At the DFT-PBE level, SnNiPF (#123) shows a mass per unit volume of 5.416 g/cm^3, an average nearest-neighbor distance of 2.240 Å, a lattice parameter a of 3.944 Å, a cell parameter along the c axis of 4.481 Å and a mean distance between the nickel site and the 2 closest atoms of 2.240 Å.
At the DFT-PBE level, cubic PbZrO3 (remark: doubtful) shows a mass per unit volume of 7.829 g/cm^3. Experiment gives it a density of 7.9826 g/cm³ (cubic perovskite, 520 K, X-ray density from lattice constant).